Relaxed structures from a DFT study of C substituting for Si at the coincidence interface of C54 TiSi2(001) with Ta-terminated WC-type TaN(0001)

They can include metastable forms and reference structures, such as a clean host or a free molecule. Learned potentials proposed many of the starting structures, and made any amorphous part.

A periodic cell (CN57Si83Ta76Ti42), relaxed in r2SCAN with the first 59 atoms held:
259
Lattice="11.873 4.1324 0 2.3153 12.3972 0 0.4343 0.3208 24.1686" pbc="T T T"
Si 9.677 5.184 0.043
Si 1.862 6.778 0.019
Si 11.534 9.243 0.044
Si 6.886 9.517 0.03
Si 9.254 13.651 0
Si 4.654 2.365 0.056
Si 4.646 5.151 0.074
Si 6.914 6.719 0.055
Si 11.966 6.687 0.053
Ti 7.105 4.066 0.214
Ti 4.449 7.797 0.209
Si 2.211 9.549 0.192
Ti 6.93 12.13 0.25
Si 11.642 14.684 0.176
Ti 2.358 3.856 0.275
Ti 9.185 8.05 0.252
Ti 11.47 12.011 0.262
Ti 2.332 12.211 0.251
Si 2.337 1.17 0.476
Si 9.191 10.695 0.472
N 4.454 2.196 20.539
N 1.575 2.393 20.547
N 8.96 4.377 20.502
N 6.085 4.59 20.497
N 3.201 4.788 20.518
N 10.556 6.762 20.51
N 7.686 6.989 20.485
N 4.837 7.207 20.481
N 1.982 7.398 20.511
N 12.201 9.172 20.499
N 9.325 9.377 20.541
N 6.466 9.595 20.469
N 3.54 9.807 20.475
N 8.063 11.978 20.526
N 5.159 12.203 20.525
N 12.563 14.166 20.527
N 9.671 14.342 20.477
N 14.159 16.542 20.509
N 10.945 11.767 20.552
Ta 7.452 3.585 21.884
Ta 4.952 8.907 21.865
Ta 6.556 11.261 21.943
Ta 8.157 13.649 21.947
Ta 4.6 3.892 22.011
Ta 1.677 4.059 21.974
Ta 11.893 5.793 21.985
Ta 8.993 6.063 21.969
Ta 6.201 6.26 21.992
Ta 3.402 6.442 21.974
Ta 10.73 8.451 21.969
Ta 7.803 8.623 21.984
Ta 2.095 9.028 22.011
Ta 12.369 10.837 21.98
Ta 3.634 11.432 21.972
Ta 11.091 13.462 21.982
Ta 12.641 15.888 22.016
Ta 2.965 1.464 22.104
Ta 9.436 11.041 22.095
Si 5.025 10.939 24.163
Ti 3.361 5.932 2.217
Ti 8.186 5.932 2.195
Si 8.252 3.188 2.293
Si 5.751 4.534 2.281
Si 10.544 4.513 2.311
Si 0.977 4.564 2.296
Si 5.797 7.332 2.275
Si 10.57 7.307 2.261
Si 3.294 8.67 2.299
Si 8.054 8.713 2.345
Ti 5.724 10.065 2.272
Si 12.862 11.483 2.324
Ti 8.132 14.209 2.301
Ti 1.029 1.833 2.398
Si 3.488 3.166 2.385
Ti 10.515 10.034 2.385
Si 3.424 11.462 2.38
Si 8.098 11.481 2.413
Si 5.765 12.798 2.425
Si 10.431 12.804 2.39
Ti 12.868 14.198 2.374
Si 5.827 3.223 4.447
Si 8.134 4.552 4.409
Ti 5.768 5.935 4.429
Ti 10.55 5.933 4.433
Si 3.413 7.308 4.439
Si 8.205 7.301 4.387
Si 5.692 8.657 4.391
Si 1.02 0.407 4.481
Ti 3.42 1.811 4.519
Si 1.071 3.237 4.507
Si 3.357 4.56 4.456
Si 10.497 8.633 4.479
Ti 3.362 10.043 4.466
Ti 8.121 10.051 4.473
Ti 12.885 10.066 4.472
Si 5.774 11.423 4.474
Si 10.536 11.455 4.475
Si 8.081 12.841 4.484
Si 12.841 12.801 4.488
Ti 10.498 14.228 4.461
Si 12.894 15.595 4.486
Ti 6.949 8.003 6.47
Si 4.609 9.319 6.542
Si 2.183 2.505 6.645
Si 6.956 2.525 6.571
Ti 4.601 3.864 6.623
Ti 9.346 3.883 6.617
Si 2.252 5.234 6.629
Si 7.011 5.264 6.553
Si 11.773 5.292 6.579
Si 4.518 6.58 6.601
Si 9.295 6.59 6.554
Ti 2.18 7.965 6.621
Si 9.357 9.366 6.565
Si 2.161 10.738 6.586
Si 6.924 10.73 6.585
Si 11.652 10.745 6.615
Ti 4.586 12.143 6.574
Ti 9.309 12.125 6.563
Si 6.976 13.529 6.623
Si 11.696 13.532 6.593
Ti 11.696 8.013 6.659
Si 6.843 6.655 8.553
Si 7.074 9.3 8.627
Si 4.68 10.664 8.606
Si 9.266 10.747 8.645
Si 9.361 13.536 8.571
Si 2.376 1.098 8.69
Ti 9.336 7.929 8.681
Si 2.272 9.4 8.713
Ti 6.978 12.124 8.73
Ti 14.052 16.293 8.671
Si 4.739 2.435 8.827
Ti 2.238 3.836 8.847
Ti 7.018 3.95 8.757
Si 4.635 5.257 8.787
Si 9.391 5.29 8.805
Si 2.086 6.562 8.779
Si 11.687 6.6 8.791
Ti 4.57 7.988 8.778
Si 11.648 9.445 8.819
Ti 11.726 12.173 8.756
Si 11.628 14.895 8.757
Si 3.556 11.433 10.511
Ti 1.266 1.818 10.8
Ti 7.894 6.463 10.757
Ti 9.789 9.667 10.839
Ti 6.054 9.957 10.838
Ti 12.921 14.284 10.816
Ti 8.931 14.521 10.804
Ti 3.154 5.458 10.864
Si 3.725 2.851 11.032
Si 8.714 3.861 11.04
Si 5.834 4.652 11.018
Si 10.429 7.043 11.028
Si 13.328 11.65 10.974
Si 8.146 11.889 11.029
Si 11.161 4.443 11.15
Si 5.215 7.29 11.133
Si 12.365 8.761 11.076
Si 3.489 9.065 11.115
Si 5.643 12.542 11.091
Si 10.886 12.12 11.17
C 7.921 10.193 11.822
Ta 3.65 11.467 13.116
Ta 4.593 3.862 13.248
Ta 9.088 6.028 13.228
Ta 7.821 8.659 13.241
Ta 12.32 10.777 13.208
Ta 2.958 1.494 13.283
Ta 7.421 3.653 13.269
Ta 1.764 4.055 13.273
Ta 11.941 5.822 13.279
Ta 6.204 6.257 13.263
Ta 3.339 6.521 13.305
Ta 10.732 8.411 13.279
Ta 4.928 8.877 13.324
Ta 2.01 9.058 13.295
Ta 9.459 11.056 13.281
Ta 6.535 11.281 13.299
Ta 11.027 13.475 13.299
Ta 8.15 13.615 13.286
Ta 12.618 15.786 13.311
N 4.466 2.202 14.744
N 1.582 2.401 14.745
N 8.944 4.364 14.743
N 6.076 4.594 14.743
N 3.216 4.82 14.732
N 10.57 6.768 14.746
N 7.711 6.961 14.718
N 1.923 7.404 14.746
N 12.222 9.135 14.726
N 9.319 9.373 14.719
N 6.454 9.591 14.74
N 3.541 9.82 14.721
N 10.943 11.767 14.735
N 8.057 11.966 14.75
N 5.146 12.201 14.718
N 9.636 14.378 14.74
N 14.157 16.542 14.71
N 4.838 7.199 14.757
N 12.542 14.148 14.764
Ta 2.964 1.468 16.182
Ta 7.461 3.64 16.173
Ta 4.582 3.86 16.176
Ta 1.707 4.075 16.175
Ta 11.958 5.816 16.174
Ta 9.079 6.033 16.166
Ta 6.205 6.253 16.172
Ta 3.322 6.47 16.179
Ta 10.701 8.426 16.176
Ta 7.824 8.641 16.165
Ta 4.939 8.867 16.174
Ta 2.053 9.079 16.18
Ta 12.315 10.817 16.169
Ta 9.438 11.034 16.183
Ta 6.549 11.256 16.175
Ta 3.663 11.475 16.151
Ta 11.043 13.426 16.184
Ta 8.161 13.646 16.18
Ta 12.657 15.822 16.181
N 4.462 2.191 17.632
N 1.586 2.407 17.634
N 8.964 4.368 17.619
N 6.081 4.584 17.621
N 3.203 4.799 17.627
N 10.58 6.761 17.623
N 7.704 6.979 17.617
N 4.823 7.195 17.616
N 1.94 7.411 17.625
N 12.2 9.153 17.625
N 9.322 9.373 17.625
N 6.443 9.592 17.613
N 3.551 9.812 17.613
N 10.935 11.758 17.63
N 8.055 11.977 17.626
N 5.163 12.201 17.622
N 12.547 14.154 17.631
N 9.663 14.367 17.625
N 14.161 16.547 17.621
Ta 4.941 8.867 19.05
Ta 2.963 1.467 19.1
Ta 7.465 3.639 19.059
Ta 4.581 3.855 19.081
Ta 1.703 4.074 19.082
Ta 11.955 5.818 19.081
Ta 9.081 6.037 19.069
Ta 6.2 6.252 19.063
Ta 3.326 6.464 19.073
Ta 10.699 8.432 19.078
Ta 7.825 8.653 19.065
Ta 2.058 9.081 19.076
Ta 12.32 10.819 19.079
Ta 9.441 11.038 19.098
Ta 6.555 11.261 19.069
Ta 3.668 11.477 19.066
Ta 11.052 13.423 19.08
Ta 8.166 13.642 19.076
Ta 12.661 15.821 19.078

A periodic cell (CN57Si83Ta76Ti42), relaxed in r2SCAN with the first 59 atoms held:
259
Lattice="11.873 4.1324 0 2.3153 12.3972 0 0.4343 0.3208 24.1686" pbc="T T T"
Si 9.677 5.184 0.043
Si 1.862 6.778 0.019
Si 11.534 9.243 0.044
Si 6.886 9.517 0.03
Si 9.254 13.651 0
Si 4.654 2.365 0.056
Si 4.646 5.151 0.074
Si 6.914 6.719 0.055
Si 11.966 6.687 0.053
Ti 7.105 4.066 0.214
Ti 4.449 7.797 0.209
Si 2.211 9.549 0.192
Ti 6.93 12.13 0.25
Si 11.642 14.684 0.176
Ti 2.358 3.856 0.275
Ti 9.185 8.05 0.252
Ti 11.47 12.011 0.262
Ti 2.332 12.211 0.251
Si 2.337 1.17 0.476
Si 9.191 10.695 0.472
N 4.454 2.196 20.539
N 1.575 2.393 20.547
N 8.96 4.377 20.502
N 6.085 4.59 20.497
N 3.201 4.788 20.518
N 10.556 6.762 20.51
N 7.686 6.989 20.485
N 4.837 7.207 20.481
N 1.982 7.398 20.511
N 12.201 9.172 20.499
N 9.325 9.377 20.541
N 6.466 9.595 20.469
N 3.54 9.807 20.475
N 8.063 11.978 20.526
N 5.159 12.203 20.525
N 12.563 14.166 20.527
N 9.671 14.342 20.477
N 14.159 16.542 20.509
N 10.945 11.767 20.552
Ta 7.452 3.585 21.884
Ta 4.952 8.907 21.865
Ta 6.556 11.261 21.943
Ta 8.157 13.649 21.947
Ta 4.6 3.892 22.011
Ta 1.677 4.059 21.974
Ta 11.893 5.793 21.985
Ta 8.993 6.063 21.969
Ta 6.201 6.26 21.992
Ta 3.402 6.442 21.974
Ta 10.73 8.451 21.969
Ta 7.803 8.623 21.984
Ta 2.095 9.028 22.011
Ta 12.369 10.837 21.98
Ta 3.634 11.432 21.972
Ta 11.091 13.462 21.982
Ta 12.641 15.888 22.016
Ta 2.965 1.464 22.104
Ta 9.436 11.041 22.095
Si 5.025 10.939 24.163
Ti 3.358 5.927 2.218
Ti 8.18 5.93 2.212
Si 8.251 3.189 2.305
Si 5.747 4.526 2.29
Si 10.538 4.514 2.314
Si 0.973 4.556 2.295
Si 5.793 7.332 2.288
Si 10.564 7.307 2.27
Si 3.292 8.666 2.295
Ti 5.722 10.058 2.285
Si 12.856 11.483 2.323
Ti 8.13 14.204 2.311
Ti 1.025 1.83 2.397
Si 3.485 3.163 2.389
Si 8.054 8.703 2.361
Ti 10.51 10.036 2.392
Si 3.423 11.464 2.38
Si 8.098 11.48 2.422
Si 5.761 12.797 2.43
Si 10.432 12.805 2.405
Ti 12.866 14.199 2.372
Si 8.123 4.553 4.442
Ti 5.771 5.923 4.444
Ti 10.54 5.933 4.446
Si 3.419 7.302 4.426
Si 8.186 7.3 4.424
Si 5.692 8.649 4.425
Si 1.004 0.407 4.488
Ti 3.411 1.812 4.533
Si 1.07 3.227 4.51
Si 5.834 3.211 4.475
Si 3.353 4.559 4.46
Si 10.471 8.637 4.486
Ti 3.358 10.039 4.453
Ti 8.108 10.055 4.492
Ti 12.877 10.061 4.463
Si 5.759 11.42 4.479
Si 10.511 11.453 4.495
Si 8.078 12.836 4.51
Si 12.831 12.805 4.483
Ti 10.482 14.227 4.489
Si 12.877 15.594 4.482
Ti 6.924 7.975 6.546
Si 6.933 2.503 6.643
Ti 4.581 3.857 6.621
Ti 9.359 3.858 6.631
Si 6.997 5.227 6.612
Si 2.227 5.25 6.64
Si 11.754 5.288 6.61
Si 4.518 6.571 6.582
Si 9.28 6.564 6.571
Ti 2.187 7.97 6.587
Ti 11.684 8.002 6.631
Si 4.575 9.372 6.572
Si 9.336 9.384 6.586
Si 11.659 10.735 6.59
Si 2.167 10.759 6.577
Si 6.901 10.768 6.59
Ti 4.56 12.146 6.579
Ti 9.309 12.156 6.614
Si 6.974 13.538 6.642
Si 11.71 13.523 6.596
Si 2.162 2.494 6.668
Si 2.26 9.379 8.645
Si 6.861 9.405 8.645
Si 4.48 10.729 8.637
Si 6.866 6.615 8.679
Ti 4.549 7.95 8.711
Ti 9.303 7.971 8.672
Si 9.216 10.727 8.683
Ti 11.638 12.123 8.702
Ti 14.081 16.306 8.718
Si 2.283 1.062 8.765
Si 4.589 2.47 8.786
Si 9.409 5.237 8.794
Si 4.628 5.262 8.773
Si 2.064 6.61 8.776
Si 11.661 6.655 8.802
Si 11.649 9.425 8.76
Ti 6.931 12.131 8.763
Si 9.404 13.55 8.762
Si 11.738 14.827 8.794
Ti 2.179 3.88 8.85
Ti 7.041 3.864 8.872
Si 8.006 8.679 10.582
Ti 1.162 1.902 10.82
Ti 3.214 5.637 10.846
Ti 8.009 6.003 10.799
Ti 10.262 9.946 10.825
Ti 5.532 10.074 10.838
Ti 13.45 14.467 10.832
Si 10.239 12.575 10.91
Ti 8.25 14.379 10.871
Si 3.511 3.043 10.99
Si 5.741 4.644 11.012
Si 10.816 4.707 11.049
Si 10.329 7.221 11.022
Si 5.839 7.52 11.038
Si 3.387 8.241 10.97
Si 12.717 11.831 10.973
Si 5.789 12.743 10.954
Si 10.95 15.471 11.04
Si 12.517 8.884 11.074
Si 7.989 11.435 11.066
C 3.557 9.887 11.84
Ta 7.82 8.654 13.138
Ta 2.98 1.496 13.219
Ta 7.387 3.661 13.238
Ta 4.584 3.863 13.248
Ta 6.202 6.226 13.25
Ta 12.345 10.75 13.245
Ta 3.634 11.477 13.184
Ta 11.035 13.483 13.183
Ta 1.778 4.053 13.277
Ta 11.95 5.829 13.295
Ta 9.125 6.058 13.258
Ta 3.34 6.506 13.35
Ta 10.744 8.448 13.273
Ta 4.926 8.863 13.298
Ta 2.038 9.046 13.277
Ta 9.462 11.065 13.273
Ta 6.542 11.264 13.297
Ta 12.6 15.803 13.261
Ta 8.152 13.586 13.364
N 4.469 2.194 14.744
N 1.592 2.399 14.737
N 8.945 4.371 14.717
N 6.076 4.587 14.739
N 7.713 6.985 14.686
N 12.237 9.128 14.745
N 9.326 9.376 14.695
N 6.44 9.585 14.709
N 3.541 9.823 14.727
N 10.946 11.768 14.708
N 5.151 12.204 14.713
N 12.551 14.145 14.721
N 9.667 14.373 14.719
N 14.144 16.54 14.714
N 3.221 4.811 14.759
N 10.58 6.784 14.753
N 4.846 7.199 14.761
N 1.928 7.41 14.761
N 8.051 11.943 14.765
Ta 7.825 8.647 16.141
Ta 2.968 1.464 16.173
Ta 7.469 3.64 16.157
Ta 4.587 3.857 16.179
Ta 1.713 4.071 16.183
Ta 11.96 5.817 16.174
Ta 9.082 6.04 16.16
Ta 6.211 6.257 16.163
Ta 3.327 6.471 16.188
Ta 10.703 8.429 16.173
Ta 4.941 8.868 16.167
Ta 2.054 9.082 16.174
Ta 12.317 10.819 16.173
Ta 9.438 11.032 16.175
Ta 6.549 11.253 16.17
Ta 3.664 11.481 16.153
Ta 11.05 13.425 16.156
Ta 8.167 13.642 16.184
Ta 12.656 15.823 16.162
N 4.465 2.189 17.632
N 1.589 2.405 17.634
N 8.966 4.368 17.61
N 6.087 4.584 17.615
N 3.208 4.798 17.632
N 10.581 6.762 17.621
N 7.706 6.984 17.609
N 4.828 7.197 17.616
N 1.942 7.413 17.627
N 12.202 9.153 17.626
N 9.321 9.374 17.619
N 6.446 9.591 17.607
N 3.553 9.812 17.61
N 10.937 11.761 17.622
N 8.056 11.975 17.626
N 5.165 12.203 17.622
N 12.546 14.155 17.618
N 9.671 14.367 17.616
N 14.158 16.547 17.618
Ta 4.942 8.868 19.047
Ta 2.965 1.466 19.098
Ta 7.467 3.638 19.054
Ta 4.584 3.854 19.081
Ta 1.704 4.074 19.084
Ta 11.955 5.818 19.08
Ta 9.081 6.037 19.064
Ta 6.203 6.253 19.059
Ta 3.328 6.465 19.074
Ta 10.699 8.433 19.076
Ta 7.826 8.654 19.058
Ta 2.058 9.082 19.073
Ta 12.321 10.82 19.079
Ta 9.443 11.038 19.095
Ta 6.556 11.26 19.067
Ta 3.668 11.477 19.066
Ta 11.054 13.424 19.072
Ta 8.168 13.642 19.074
Ta 12.661 15.82 19.072

A periodic cell (CN57Si83Ta76Ti42), relaxed in r2SCAN with the first 59 atoms held:
259
Lattice="11.873 4.1324 0 2.3153 12.3972 0 0.4343 0.3208 24.1686" pbc="T T T"
Si 9.677 5.184 0.043
Si 1.862 6.778 0.019
Si 11.534 9.243 0.044
Si 6.886 9.517 0.03
Si 9.254 13.651 0
Si 4.654 2.365 0.056
Si 4.646 5.151 0.074
Si 6.914 6.719 0.055
Si 11.966 6.687 0.053
Ti 7.105 4.066 0.214
Ti 4.449 7.797 0.209
Si 2.211 9.549 0.192
Ti 6.93 12.13 0.25
Si 11.642 14.684 0.176
Ti 2.358 3.856 0.275
Ti 9.185 8.05 0.252
Ti 11.47 12.011 0.262
Ti 2.332 12.211 0.251
Si 2.337 1.17 0.476
Si 9.191 10.695 0.472
N 4.454 2.196 20.539
N 1.575 2.393 20.547
N 8.96 4.377 20.502
N 6.085 4.59 20.497
N 3.201 4.788 20.518
N 10.556 6.762 20.51
N 7.686 6.989 20.485
N 4.837 7.207 20.481
N 1.982 7.398 20.511
N 12.201 9.172 20.499
N 9.325 9.377 20.541
N 6.466 9.595 20.469
N 3.54 9.807 20.475
N 8.063 11.978 20.526
N 5.159 12.203 20.525
N 12.563 14.166 20.527
N 9.671 14.342 20.477
N 14.159 16.542 20.509
N 10.945 11.767 20.552
Ta 7.452 3.585 21.884
Ta 4.952 8.907 21.865
Ta 6.556 11.261 21.943
Ta 8.157 13.649 21.947
Ta 4.6 3.892 22.011
Ta 1.677 4.059 21.974
Ta 11.893 5.793 21.985
Ta 8.993 6.063 21.969
Ta 6.201 6.26 21.992
Ta 3.402 6.442 21.974
Ta 10.73 8.451 21.969
Ta 7.803 8.623 21.984
Ta 2.095 9.028 22.011
Ta 12.369 10.837 21.98
Ta 3.634 11.432 21.972
Ta 11.091 13.462 21.982
Ta 12.641 15.888 22.016
Ta 2.965 1.464 22.104
Ta 9.436 11.041 22.095
Si 5.025 10.939 24.163
Ti 3.351 5.887 2.217
Ti 8.17 5.89 2.212
Si 8.237 3.147 2.311
Si 0.964 4.52 2.296
Si 5.737 4.478 2.289
Si 10.524 4.468 2.315
Si 5.784 7.287 2.283
Si 10.553 7.268 2.268
Si 3.279 8.626 2.297
Ti 5.71 10.016 2.286
Si 12.846 11.441 2.324
Ti 8.119 14.16 2.312
Ti 1.013 1.786 2.4
Si 3.475 3.117 2.382
Si 8.046 8.662 2.365
Ti 10.498 9.995 2.392
Si 3.411 11.421 2.38
Si 8.085 11.437 2.426
Si 5.745 12.752 2.427
Si 10.423 12.762 2.414
Ti 12.853 14.158 2.376
Si 8.123 4.497 4.446
Ti 5.772 5.866 4.439
Ti 10.537 5.879 4.441
Si 3.419 7.243 4.425
Si 8.187 7.245 4.424
Si 5.705 8.595 4.422
Ti 3.416 1.758 4.525
Si 1.062 3.175 4.503
Si 5.846 3.153 4.48
Si 3.356 4.503 4.452
Si 10.47 8.584 4.485
Ti 3.353 9.987 4.457
Ti 8.108 10.003 4.499
Ti 12.873 10.008 4.469
Si 5.756 11.369 4.482
Si 10.51 11.397 4.504
Si 3.317 12.749 4.489
Si 8.079 12.783 4.514
Si 12.825 12.753 4.486
Ti 10.487 14.17 4.503
Si 12.884 15.541 4.495
Ti 6.925 7.899 6.548
Si 4.566 9.25 6.545
Si 2.153 2.419 6.639
Ti 4.573 3.773 6.612
Ti 9.341 3.772 6.637
Si 2.217 5.154 6.628
Si 6.987 5.15 6.616
Si 11.737 5.205 6.599
Si 4.522 6.486 6.58
Si 9.272 6.485 6.57
Ti 2.182 7.883 6.576
Ti 11.674 7.916 6.629
Si 9.333 9.299 6.595
Si 2.137 10.627 6.596
Si 11.643 10.65 6.613
Si 6.895 10.694 6.593
Ti 4.538 12.047 6.585
Ti 9.296 12.065 6.627
Si 11.706 13.421 6.63
Si 6.96 13.459 6.644
Si 9.233 14.791 6.665
Si 6.88 9.319 8.639
Si 4.549 10.579 8.619
Si 2.293 1.027 8.7
Si 2.136 6.482 8.702
Si 6.859 6.544 8.69
Ti 4.531 7.872 8.717
Ti 9.305 7.868 8.685
Si 2.23 9.212 8.732
Si 9.216 10.638 8.695
Ti 14.025 16.182 8.686
Si 4.583 2.38 8.795
Ti 2.185 3.767 8.838
Si 9.388 5.142 8.809
Si 4.626 5.17 8.756
Si 11.664 6.533 8.794
Si 11.633 9.301 8.775
Ti 11.704 11.982 8.775
Ti 6.934 12.055 8.776
Si 9.403 13.402 8.807
Si 11.686 14.743 8.793
Ti 7.006 3.774 8.867
Si 7.94 8.526 10.59
Si 3.506 11.415 10.582
Ti 1.171 1.676 10.807
Ti 3.232 5.567 10.825
Ti 8.003 5.9 10.818
Ti 10.174 9.809 10.819
Ti 5.655 9.973 10.835
Ti 13.07 14.204 10.87
Ti 8.246 14.297 10.867
Si 3.474 2.978 10.998
Si 5.736 4.568 11.014
Si 10.76 4.573 11.012
Si 5.672 7.389 11.021
Si 3.134 8.153 10.997
Si 12.529 9.03 11.036
Si 10.576 12.432 10.999
Si 5.729 12.605 11.032
Si 10.81 15.407 11.044
Si 10.363 7.124 11.052
Si 8.056 11.459 11.058
C 3.479 9.897 11.745
Ta 7.816 8.677 13.139
Ta 12.342 10.882 13.124
Ta 2.994 1.522 13.245
Ta 4.569 3.872 13.245
Ta 1.765 4.088 13.235
Ta 10.75 8.48 13.247
Ta 3.661 11.541 13.195
Ta 11.025 13.536 13.234
Ta 7.371 3.682 13.271
Ta 11.929 5.844 13.271
Ta 9.101 6.08 13.28
Ta 6.184 6.234 13.251
Ta 3.323 6.535 13.32
Ta 4.92 8.886 13.272
Ta 2.046 9.13 13.334
Ta 9.465 11.098 13.26
Ta 6.562 11.283 13.3
Ta 12.571 15.837 13.273
Ta 8.161 13.614 13.394
N 1.586 2.428 14.721
N 8.934 4.395 14.738
N 3.209 4.834 14.737
N 10.578 6.807 14.739
N 7.701 7.005 14.693
N 4.836 7.22 14.744
N 1.926 7.443 14.738
N 12.237 9.194 14.686
N 9.328 9.401 14.684
N 6.435 9.603 14.704
N 3.557 9.849 14.735
N 10.949 11.803 14.699
N 5.158 12.227 14.721
N 14.143 16.569 14.714
N 4.463 2.216 14.76
N 6.06 4.608 14.751
N 8.052 11.965 14.778
N 12.543 14.181 14.75
N 9.652 14.403 14.763
Ta 7.824 8.665 16.137
Ta 12.317 10.843 16.142
Ta 2.962 1.486 16.177
Ta 7.46 3.662 16.175
Ta 4.576 3.878 16.18
Ta 1.704 4.098 16.16
Ta 11.958 5.842 16.166
Ta 9.079 6.062 16.163
Ta 6.202 6.277 16.163
Ta 3.32 6.491 16.174
Ta 10.704 8.455 16.155
Ta 4.941 8.884 16.16
Ta 2.054 9.103 16.182
Ta 9.44 11.049 16.17
Ta 6.548 11.268 16.174
Ta 3.664 11.5 16.158
Ta 11.047 13.446 16.172
Ta 8.161 13.659 16.199
Ta 12.655 15.847 16.173
N 4.459 2.203 17.637
N 1.585 2.423 17.628
N 8.964 4.384 17.617
N 6.08 4.598 17.619
N 3.2 4.814 17.623
N 10.58 6.78 17.616
N 7.702 6.998 17.61
N 4.823 7.21 17.611
N 1.938 7.425 17.619
N 12.2 9.171 17.612
N 9.321 9.387 17.613
N 6.444 9.601 17.606
N 3.554 9.825 17.612
N 10.938 11.772 17.619
N 8.055 11.985 17.63
N 5.164 12.216 17.624
N 12.546 14.17 17.626
N 9.667 14.38 17.627
N 14.157 16.564 17.619
Ta 4.941 8.874 19.046
Ta 2.962 1.474 19.099
Ta 7.465 3.647 19.059
Ta 4.58 3.863 19.081
Ta 1.701 4.083 19.077
Ta 11.955 5.828 19.077
Ta 9.081 6.047 19.065
Ta 6.2 6.261 19.059
Ta 3.325 6.472 19.069
Ta 10.699 8.441 19.07
Ta 7.826 8.661 19.057
Ta 2.058 9.088 19.074
Ta 12.32 10.827 19.072
Ta 9.443 11.044 19.093
Ta 6.555 11.266 19.068
Ta 3.667 11.485 19.067
Ta 11.053 13.43 19.076
Ta 8.166 13.648 19.079
Ta 12.661 15.829 19.076
